DFT results

We ran r²SCAN on BaTiFeAs₂ in Cmme and found that its magnetic moment per atom is 0.40 μB/atom.
We ran rev-vdW-DF2 on WSCl in F-43m and found that its magnetic moment per atom is 0.00 μB/atom.